Calculated properties

orthorhombic (oIII, Pca2_1) ZrO₂ with 1.56% of its oxygen sites left vacant without charge compensation, (111)-oriented film under -2% in-plane biaxial strain, Zr₃₂O₆₃ cell, homogeneous polarization reversal in which the polar layers become spacers and the spacers become polar / LDA (remark: not checked against measurements) / barrier height for polarization switching 31.3 meV per formula unit / end-point energy difference of the switching path (final minus initial) at fixed dopant arrangement 6.0 meV per formula unit / spontaneous polarisation along c, taken as half the switched charge 61.5 μC cm⁻²
amorphous In-Ga mixed oxide with a molar In-to-Ga ratio of 1:5, O atom (bonded to 1 In and 2 Ga; 2.95 Å from the defect) at an O vacancy (charge +2; the missing O was bonded to 4 Ga; nearest metals Ga at 2.1 Å, Ga at 2.3 Å, Ga at 2.4 Å, Ga at 2.7 Å and Ga at 3.1 Å) / LAK on r2SCAN geometries (remark: such values missed their lab check; a learned potential made the glass; includes a lasting rearrangement of the glass) / ¹⁷O quadrupole coupling C_Q (eQV_zz/h) 6.50 MHz